| Formula | Space group | System | Method | Remark | Result |
|---|---|---|---|---|---|
| C4H24Cl2N8NiO8Se4 | P-1, #2 | - | rVV10 | doubtful | reciprocal of the direction-averaged inverse hole effective mass 2.642 m0 |
| CuHS | Aem2, #39 | - | HLE17 | - | reciprocal of the direction-averaged inverse hole effective mass 0.812 m0 |
| Ga3AlSe2S2 | P3m1, #156 | - | rev-vdW-DF2 | - | reciprocal of the direction-averaged inverse hole effective mass 0.366 m0; Voigt–Reuss–Hill shear modulus 19.85 GPa; polycrystalline Young's modulus (Hill) 49.42 GPa; C11 100.1 GPa; C12 26.49 GPa |
| Ga2TeSe4 | I4/m, #87 | ε_[001] = -1%, uniaxial | LDA | - | reciprocal of the direction-averaged inverse hole effective mass 0.926 m0 |
| Mg2Hg5S5Se2 | Cm, #8 | - | r2SCAN | - | reciprocal of the direction-averaged inverse hole effective mass 0.183 m0; median photon energy hν for optical transitions 3.675 eV |
| Na2ZnBr4 | Cmmm, #65 | - | GLLB-SC | doubtful | reciprocal of the direction-averaged inverse hole effective mass 1.398 m0 |
| Sr3As2O8 | R-3m, #166 | - | PBEsol | doubtful | reciprocal of the direction-averaged inverse hole effective mass 2.063 m0 |
| CdHgZn2S4 | Aem2, #39 | - | PBEsol | - | reciprocal of the direction-averaged inverse hole effective mass 0.284 m0; energy relative to the I-4 ordering 3.874 meV atom⁻¹ |